DFT results

According to r2SCAN+rVV10, the reaction Si-O + HBr → Si-Br + H-O of one molecule with one Si-O bond in organosilicate glass (SiCOH) with CH3/Si = 1 (Si22C22O33H66 model) (at one 1.64 Å bond picked for a low transition state, with the attacked Si bonded to O at 1.61, O at 1.64, O at 1.64 and C at 1.84 Å, and the leaving O to 2 Si at an angle of 127° to the bond, in the product) (remark: the glass is a bond-switching model) has an interatomic distance from the attacked Si center to the leaving-group O of 3.81 Å, a r(Si_attacked–Br_molecule) of 2.26 Å, a separation of the migrating hydrogen from the molecule-derived bromine of 2.53 Å and a leaving O–transferred H separation of 0.97 Å.

At the r2SCAN+rVV10 level, the reaction Si-O + H2 → Si-H + H-O of one molecule with one Si-O bond in OSG network (SiCOH) of composition Si27C18O45H54 with 1.5 silicon atoms per CH3 group (local environment of one bond selected as typical: 1.64 Å long, 3 O and 1 C on the attacked Si, 2 Si on the outgoing O, whose other bond lies at 134° to it, in the pre-reaction complex) (remark: the glass is a bond-switching model) shows an interatomic distance from the attacked Si center to the leaving-group O of 1.64 Å, a d(Si–H) between the attacked atom and the attacking atom from the molecule of 4.00 Å, a H···H distance (attacking atom of the molecule to transferred atom) of 0.75 Å and a leaving O–transferred H separation of 3.83 Å.

According to r2SCAN+rVV10, the reaction Si-O + HCl → Si-Cl + H-O of one molecule with one Si-O bond in organosilicate glass (SiCOH) with one methyl group to three Si (modelled as Si30C10O55H30) (at one 1.62 Å bond picked as typical, with the attacked Si bonded to 4 O, and the leaving O to 2 Si at an angle of 137° to the bond, at the transition state) (remark: the glass is a bond-switching model; the highest of 2 saddles; a higher saddle may lie on the way) has an interatomic distance from the attacked Si center to the leaving-group O of 1.99 Å, a r(Si_attacked–Cl_molecule) of 2.15 Å, a separation of the migrating hydrogen from the molecule-derived chlorine of 2.76 Å and a leaving O–transferred H separation of 0.97 Å.

According to r2SCAN+rVV10, the reaction Si-O + H2O → Si-OH + H-O of one molecule with one Si-O bond in glassy phosphosilicate network of composition Si32P4O74 with 0.125 P atoms per Si (reacted configuration for one typical 1.62 Å bond, starting first shell of attacked Si: 4 O, of departing O: 2 Si, starting angle at O 148°) (remark: the glass is a bond-switching model) has an interatomic distance from the attacked Si center to the leaving-group O of 3.18 Å, a r(Si_attacked–O_molecule) of 1.63 Å, a separation of the migrating hydrogen from the molecule-derived oxygen of 2.05 Å and a leaving O–transferred H separation of 0.96 Å.

According to r2SCAN+rVV10, the reaction Si-O + H2 → Si-H + H-O of one molecule with one Si-O bond in SiO2 in the amorphous state (with the unreacted molecule near a typical 1.63 Å bond between the Si to be attacked (4 O neighbors) and the leaving O (2 Si neighbors, bond angle 128°)) (remark: a learned potential made the glass) has an interatomic distance from the attacked Si center to the leaving-group O of 1.63 Å, a d(Si–H) between the attacked atom and the attacking atom from the molecule of 4.07 Å, a H···H distance (attacking atom of the molecule to transferred atom) of 0.75 Å and a leaving O–transferred H separation of 2.94 Å.

At the r2SCAN+rVV10 level, the reaction Si-O + HF → Si-F + H-O of one molecule with one Si-O bond in amorphous SiO2 with one OH group to six Si (modelled as Si36O75H6) (at one 1.61 Å bond picked as typical, with the attacked Si bonded to 4 O, and the leaving O to 2 Si at an angle of 156° to the bond, with the molecule beside it, before it reacts) (remark: the glass is a bond-switching model) shows an interatomic distance from the attacked Si center to the leaving-group O of 1.64 Å, a r(Si_attacked–F_molecule) of 3.04 Å, a separation of the migrating hydrogen from the molecule-derived fluorine of 0.95 Å and a leaving O–transferred H separation of 1.68 Å.

According to r2SCAN+rVV10, the reaction Si-O + H2O → Si-OH + H-O of one molecule with one Si-O bond in amorphous organosilicate dielectric (SiCOH) with a CH2 bridge fraction of 0.25 (model composition Si32C16O48H32) (product, one typical site with d(Si–O) = 1.63 Å and ∠Si–O–Si = 145° before reaction, attacked Si bound to 2 O + 2 C, leaving O to 2 Si) (remark: the glass is a bond-switching model) has an interatomic distance from the attacked Si center to the leaving-group O of 3.07 Å, a r(Si_attacked–O_molecule) of 1.63 Å, a separation of the migrating hydrogen from the molecule-derived oxygen of 2.68 Å and a leaving O–transferred H separation of 0.98 Å.

At the r2SCAN+rVV10 level, the reaction Si-O + H2O → Si-OH + H-O of one molecule with one Si-O bond in Si2N2O in the amorphous state (one typical bond, r = 1.61 Å, θ(Si–O–Si) = 122°, attacked Si with CN_O = 3 and CN_N = 1, leaving O with CN_Si = 2, result for the product) (remark: a learned potential made the glass; other bonds change too; the attacked bond doesn't fully break) shows an interatomic distance from the attacked Si center to the leaving-group O of 1.74 Å, a r(Si_attacked–O_molecule) of 1.84 Å, a separation of the migrating hydrogen from the molecule-derived oxygen of 3.47 Å and a leaving O–transferred H separation of 0.99 Å.

According to r2SCAN+rVV10, the reaction Si-O + HCl → Si-Cl + H-O of one molecule with one Si-O bond in FSG dielectric (SiOF) with [F] = 7 at.% (Si36F8O68) (at one 1.59 Å bond picked as typical, with the attacked Si bonded to 1 F and 3 O, and the leaving O to 2 Si at an angle of 153° to the bond, at the transition state) (remark: the glass is a bond-switching model; the attacked bond doesn't fully break) has an interatomic distance from the attacked Si center to the leaving-group O of 1.79 Å, a r(Si_attacked–Cl_molecule) of 2.31 Å, a separation of the migrating hydrogen from the molecule-derived chlorine of 2.17 Å and a leaving O–transferred H separation of 1.00 Å.

According to r2SCAN+rVV10, the reaction Si-O + HF → Si-F + H-O of one molecule with one Si-O bond in SiOCN (amorphous, 11 at% H, model formula Si40O40N18C10H14) (at one 1.64 Å bond picked for a low product, with the attacked Si bonded to 3 O and 1 C, and the leaving O to 2 Si at an angle of 144° to the bond, in the product) (remark: the glass is a bond-switching model) has an interatomic distance from the attacked Si center to the leaving-group O of 3.37 Å, a r(Si_attacked–F_molecule) of 1.61 Å, a separation of the migrating hydrogen from the molecule-derived fluorine of 2.20 Å and a leaving O–transferred H separation of 0.96 Å.

At the r2SCAN+rVV10 level, the reaction Si-O + H2 → Si-H + H-O of one molecule with one Si-O bond in Si28B6P4O75 model of BPSG with three B and two P for every 14 Si (at one 1.62 Å bond picked for a low product, with the attacked Si bonded to 4 O, and the leaving O to 1 B and 1 Si at an angle of 121° to the bond, with the molecule beside it, before it reacts) (remark: the glass is a bond-switching model; other bonds change too) shows an interatomic distance from the attacked Si center to the leaving-group O of 1.62 Å, a d(Si–H) between the attacked atom and the attacking atom from the molecule of 3.83 Å, a H···H distance (attacking atom of the molecule to transferred atom) of 0.75 Å and a leaving O–transferred H separation of 3.15 Å.

At the r2SCAN+rVV10 level, the reaction Si-O + HF → Si-F + H-O of one molecule with one Si-O bond in MgSiO3 in the amorphous state (at one 1.64 Å bond picked for a low transition state, with the attacked Si bonded to 4 O, and the leaving O to 1 Si and 2 Mg at angles of 125° and 141° to the bond, in the product) (remark: a learned potential made the glass; other bonds change too; the molecule splits at another bond first) shows an interatomic distance from the attacked Si center to the leaving-group O of 3.84 Å, a r(Si_attacked–F_molecule) of 1.67 Å, a separation of the migrating hydrogen from the molecule-derived fluorine of 3.50 Å and a leaving O–transferred H separation of 0.97 Å.

At the r2SCAN+rVV10 level, the reaction Si-O + H2O → Si-OH + H-O of one molecule with one Si-O bond in Al2SiO5 in the amorphous state (at one 1.61 Å bond picked for a low product, with the attacked Si bonded to 4 O, and the leaving O to 1 Si and 1 Al at an angle of 113° to the bond, in the product) (remark: a learned potential made the glass; other bonds change too) shows an interatomic distance from the attacked Si center to the leaving-group O of 3.08 Å, a r(Si_attacked–O_molecule) of 1.60 Å, a separation of the migrating hydrogen from the molecule-derived oxygen of 3.19 Å and a leaving O–transferred H separation of 0.96 Å.

At the r2SCAN+rVV10 level, the reaction Si-O + HF → Si-F + H-O of one molecule with one Si-O bond in Si4O5N2 in the amorphous state (with the unreacted molecule near a typical 1.59 Å bond between the Si to be attacked (4 O neighbors) and the leaving O (2 Si neighbors, bond angle 128°)) (remark: a learned potential made the glass) shows an interatomic distance from the attacked Si center to the leaving-group O of 1.60 Å, a r(Si_attacked–F_molecule) of 3.05 Å, a separation of the migrating hydrogen from the molecule-derived fluorine of 0.95 Å and a leaving O–transferred H separation of 2.64 Å.

According to r2SCAN+rVV10, the reaction Si-O + H2 → Si-H + H-O of one molecule with one Si-O bond in amorphous HfSiO4 (at one 1.6 Å bond picked for a low product, with the attacked Si bonded to 4 O, and the leaving O to 2 Si at an angle of 130° to the bond, in the product) (remark: a learned potential made the glass; the attacked bond doesn't fully break) has an interatomic distance from the attacked Si center to the leaving-group O of 1.86 Å, a d(Si–H) between the attacked atom and the attacking atom from the molecule of 1.48 Å, a H···H distance (attacking atom of the molecule to transferred atom) of 2.74 Å and a leaving O–transferred H separation of 0.99 Å.

According to r2SCAN+rVV10, the reaction Si-O + NH3 → Si-NH2 + H-O of one molecule with one Si-O bond in amorphous silicon oxycarbide with 9% C and no H (modelled as Si42C10O64) (at one 1.68 Å bond picked for a low transition state and for a low product, with the attacked Si bonded to 3 O and 1 C, and the leaving O to 2 Si at an angle of 125° to the bond, with the molecule beside it, before it reacts) (remark: the glass is a bond-switching model) has an interatomic distance from the attacked Si center to the leaving-group O of 1.77 Å, a r(Si_attacked–N_molecule) of 1.97 Å, a separation of the migrating hydrogen from the molecule-derived nitrogen of 1.02 Å and a leaving O–transferred H separation of 2.39 Å.